With PET-OMat-S (machine-learned potential), we obtain for Ir substituting for Co (next to 5 Co, 2 Nb and 6 Ti) in Ti5NbCo6 [C2/m] (1 in 12) a substitution energy of -0.92 eV.
Calculations on the point defect P_S in AgInGeS4 [No. 82] (site fraction 1/20) with MACE-MPA-0 (machine-learned potential) yield a substitution energy of 1.30 eV.
Calculations on the point defect Ga_Zn (site 1 of 2) in CdZn4O5 [No. 119] (site fraction 1/20) with HSE (remark: doubtful: it includes the strain energy of another functional's geometry) yield a substitution energy of -0.70 eV.
With HSE, we obtain for the point defect As_Sb in RaCdSbF [No. 129] (site fraction 1/8) a substitution energy of -0.11 eV.